Computed values

r2SCAN+rVV10 run on anatase TiO2 co-doped with 1 Zn substituting for Ti and 2 interstitial H per 16 formula units, relaxed to zero stress, lowest-energy configuration sampled, SG P1 (remark: not checked against measurements) finished: average length of the bonds to titanium = 1.945 Å, shortest Ti–ligand distance = 1.802 Å, effective coordination number of Ti = 5.9, greatest distance of any Ti atom from its ideal site = 0.13 Å, average length of the bonds to zinc = 2.031 Å, shortest Zn–ligand distance = 1.945 Å